Calculated properties

| Compound | Symmetry | System | Theory | Remark | Result |
|---|---|---|---|---|---|
| Th4N2As2SO | C222 | - | LDA (VWN) | - | harmonic mean of the directional hole effective masses 0.274 m0 |
| Li2Ti7Nb6O30 | P3 | -1.5% [1-100] uniaxial strain | r²SCAN | doubtful: the cell isn't fully relaxed | harmonic mean of the directional hole effective masses 3.446 m0; strain energy per atom 1.289 meV/atom; axial stress under uniaxial loading (tensile positive) -2.454 GPa |